When CaClI [C2/m] is calculated with HSE06+D3, the calculated minimum direct band gap is 5.373 eV.

We ran HSE on YSc₂AlN₄ [Pmmm, #47] and found that its calculated minimum direct band gap is 1.341 eV.

We ran HSE on cadmium hafnate (CdHfO₃) [R-3, #148] and found that its calculated minimum direct band gap is 4.803 eV.

When SrH₂S₂ [P-3m1, #164] is calculated with HSE, the calculated minimum direct band gap is 4.756 eV.

We ran TASK on SrNa₂SiS₃Se [P1, #1] (on the lattice of SrAg2SiS3Se) and found that its calculated minimum direct band gap is 3.891 eV.

We ran HSE on MgAg₂SiSe₄ [I-42m, #121] (remark: doubtful) and found that its calculated minimum direct band gap is 1.450 eV.

We ran rVV10 on iodine(I) bromide (IBr) [P2₁/c, #14] (at 3 GPa) and found that its calculated minimum direct band gap is 1.139 eV.

We ran r²SCAN on rock-salt CaSe [Fm-3m] (+1.5% uniaxial strain along [111]) and found that its calculated minimum direct band gap is 3.419 eV. Experimentally, unstrained CaSe (NaCl structure, Fm-3m) has a smallest direct gap of 4.9 eV (2 K, at X).

When foordite tin niobate (-1.2% uniaxial strain along [100]) is calculated with DD-RSH-CAM, the calculated minimum direct band gap is 2.962 eV.

When CsLi₂AsBr₆ [R-3, #148] is calculated with GGA-PBEsol, the calculated minimum direct band gap is 3.183 eV.

We ran MS0 on LuFCl₂ [C2/c, #15] (at 12 GPa) and found that its calculated minimum direct band gap is 5.565 eV.

When SnCdSe₂ [P6₃mc, #186] is calculated with r2SCAN+rVV10, the calculated minimum direct band gap is 1.393 eV.

We ran B1WC on ThOHI [R-3m, #166] and found that its calculated minimum direct band gap is 4.286 eV.

We ran HSE03+SOC on Al₄NSb₃ [I-42m, #121] (+4.5% uniaxial strain along [110], other dimensions held) and found that its calculated minimum direct band gap is 0.475 eV, its E_strained − E_unstrained is 18.47 meV per atom and its uniaxial normal stress (compression negative) is 5.516 GPa.

When Zn4SeS2Te [Cm] (+3.6% uniaxial strain along [100], other dimensions held) is calculated with r²SCAN, the calculated minimum direct band gap is 1.022 eV.

When BaZnTe2O7 [Ama2] (at 7.5 GPa) is calculated with DD-r2SCANH, the calculated minimum direct band gap is 4.547 eV.